{"compound": "TiV2Mn", "space_group": "Fm-3m", "system": "on the lattice of TiV2Mo", "method": "LDA", "net magnetization [μB per atom]": 0.00}
{"compound": "La9Fe2Sn3", "space_group": "P-3m1, trigonal", "method": "mBEEF", "density of states N(E) averaged over approximately EF ± 0.4 eV [states/eV per atom]": 0.737}
{"compound": "W2SnS6", "space_group": "P3m1, trigonal", "method": "LDA", "density of states N(E) averaged over approximately EF ± 0.2 eV [states/eV per atom]": 0.076}
{"compound": "Pd9AuSn2", "space_group": "P4/mmm, tetragonal", "method": "PBEsol+DMFT", "calculated band gap [eV]": 0.00}
{"compound": "SrPtO3", "space_group": "Cmcm, orthorhombic", "method": "r2SCANh", "calculated band gap [eV]": 2.39}
{"compound": "C49 zirconium disilicide", "system": "ε_[100] = +1.5%, uniaxial", "experiment": "unstrained ZrSi2 (Cmcm): refractive index = 3.544", "method": "PBEsol", "reflectance at 589 nm [%]": 54.15, "refractive index n (λ = 589 nm)": 4.420, "Im(ñ) at 589 nm": 3.030, "refractive index n (λ = 193 nm)": 1.495, "Im(ñ) at 193 nm": 3.036}
{"compound": "V2NbCo3", "space_group": "P4/mmm, tetragonal", "method": "r2SCAN+SOC", "net magnetization [μB per atom]": 0.62}
{"compound": "ordered Rb1.5Na0.5AuAs", "space_group": "Pm, monoclinic", "method": "r2SCAN", "harmonic mean of the directional hole effective masses [m_e]": 1.554}
{"compound": "Ni2PdAgIn2", "space_group": "Amm2, orthorhombic", "method": "revTPSS", "calculated band gap [eV]": 0.00}
{"compound": "Nb3Ti2Mo2", "space_group": "R-3m", "system": "on the lattice of Nb3W2Mo2", "method": "r2SCAN+rVV10", "density of states N(E) averaged over approximately EF ± 0.2 eV [states/eV per atom]": 1.085}
{"compound": "ordered In0.5Al0.5Se", "space_group": "P4/mmm, tetragonal", "method": "optPBE-vdW", "density of states N(E) averaged over approximately EF ± 0.2 eV [states/eV per atom]": 0.480, "mean magnitude of the group velocity on the Fermi surface [10⁵ m/s]": 7.760}
{"compound": "Mn2Al5Ga", "space_group": "Pbam", "method": "PET-OMat-S (machine-learned potential)", "remark": "not the ground state", "bulk modulus B [GPa]": 104}
{"compound": "ordered Ge1.5Si1.5N4", "space_group": "R3, rhombohedral", "method": "AM05", "remark": "doubtful: it includes the strain energy of another functional's geometry", "formation energy per atom [eV per atom]": -0.60}
{"compound": "Fe5B2", "space_group": "Cmmm, orthorhombic", "method": "rVV10", "formation energy per atom [eV per atom]": -0.17}
{"compound": "Zn7S2Se2Te3", "space_group": "C2/m, monoclinic", "method": "r2SCAN", "Zn-site bond length averaged over the 6 nearest neighbours [angstrom]": 2.741}
{"compound": "Li3CdSc8Ni4", "space_group": "I4/mmm, tetragonal", "method": "PET-OMat-S (machine-learned potential)", "bulk modulus B [GPa]": 55}